Computed values

NpTlNaCl$_{6}$ (space group P$\bar{3}$1c) by r2SCAN+U → chlorine electric field gradient (V$_{zz}$) 5.12 ×10²¹ V/m², quadrupole asymmetry parameter for chlorine 0.56, size of the Cl NMR quadrupolar coupling C$_{Q}$ 10.1 MHz, frequency of the uppermost Cl NQR line 5.32 MHz
C$_{2}$H$_{10}$MgN$_{8}$O$_{4}$ (space group P2$_{1}$/c) by r2SCAN+rVV10 → magnesium electric field gradient (V$_{zz}$) -0.59 ×10²¹ V/m², quadrupole asymmetry parameter for magnesium 0.70, size of the Mg NMR quadrupolar coupling C$_{Q}$ 2.82 MHz, frequency of the uppermost Mg NQR line 0.785 MHz, carbon electric field gradient (V$_{zz}$) -2.24 ×10²¹ V/m², quadrupole asymmetry parameter for carbon 0.78